{"compound": "CH₃CH₂OH* + F* -> CH₃CH₂O* + HF* on Mo (110)", "method": "harmonic transition-state theory on rev-vdW-DF2", "remark": "this method missed its lab check on barriers", "common logarithm of the rate constant of the back reaction in s⁻¹ per site, at 300 °C and unit coverages": 9.1}
{"compound": "dissociation of adsorbed MoN(PF₃) into adsorbed Mo(PF₃) and N on Mo/N-terminated β-Mo₂N(001)", "method": "rev-vdW-DF2", "remark": "this method missed its lab check", "activation barrier relative to the adsorbed reactant [eV]": 0.79}
{"compound": "dissociative electron ionisation of an isolated RuOBr molecule into RuO⁺, atomic bromine and 2 outgoing electrons", "method": "CCSD(T)//ωB97X-D3(BJ)", "remark": "not checked against measurements; some of this molecule's thresholds have a large triples correction; a ground state's spin is unsure; spin-contaminated", "thermochemical threshold at 0 K [eV]": 11.62}
{"compound": "reaction of [Mn(H₂O)₆]²⁺ with C₃H₂O₄²⁻ in water to give [Mn(C₃H₂O₄)(H₂O)₄] and 2 H₂O", "system": "ligand, in any protonation state: malonate", "method": "LC-ωPBE-D3(BJ)/SMD//B3LYP-D4 with no outer waters", "remark": "the same calculation in ωB97M-V/SMD missed its lab check; the method's mean absolute error on like measurements is 8.8 log units", "log K for binding at 25 °C": 12.8}
{"compound": "a Si dangling bond (backed by two Si and one Ge) near the interface of HfO2/SiO2 on Si0.75Ge0.25(001) strained to Si", "system": "0.4 Å into the Si0.75Ge0.25 from interface 1, the upper (001) face of Si0.75Ge0.25 against SiO2, total charge 0, reaction: Si-H → H in one of that atom's back bonds", "method": "HSE06 hybrid DFT", "remark": "one path at one site in one model; this method missed its lab check", "activation barrier in the forward direction [eV]": 1.70, "reverse energy barrier [eV]": 0.29, "reaction energy [eV]": 1.41}
{"compound": "Pca2₁ ZrO₂ with 6.25% Al on cation sites, compensated by vacancies on 1.56% of O sites", "system": "(001) layer strained biaxially by +1%, random alloy modelled by a single Zr₃₀Al₂O₆₃ SQS, no domain walls, long axis as 1 and polarization direction as 3, fluorite taken as the nonpolar reference", "method": "DFT-LDA", "remark": "not checked against measurements", "stiffness matrix element C11 [GPa]": 303, "stiffness matrix element C22 [GPa]": 373, "stiffness matrix element C33 [GPa]": 372, "stiffness matrix element C23 [GPa]": 127, "stiffness matrix element C13 [GPa]": 102, "stiffness matrix element C12 [GPa]": 115}
{"compound": "amorphous ternary oxide containing indium and gallium in a mole ratio of 1 to 5", "system": "O atom (bonded to 3 Ga at 1.83 to 2.14 Å), undefected host, quenched structure no. 2", "method": "HSE06 on r2SCAN geometries", "remark": "such values missed their lab check; a learned potential made the glass", "NQCC C_Q for ¹⁷O [MHz]": 5.02}
{"compound": "a-Si₃N₄ with 4.3 NH₂/nm² and 4.3 NH/nm²", "system": "reaction N-H* + Hf(MeCp)2Me(OMe) → N-Hf(MeCp)2Me* + MeOH (Hf(MeCp)2Me(OMe) = methoxo(methyl)bis(methylcyclopentadienyl)hafnium), 1.16 nm² surface unit cell", "method": "r2SCAN+rVV10", "remark": "this method missed its lab check on barriers; its edge-sharing tetrahedra may be unusually reactive; one patch of a glass that a learned potential made; the slab has a lower form", "Ea from the adsorbed state [eV]": 0.96, "transition-state energy relative to the separated reactants [eV]": -0.08}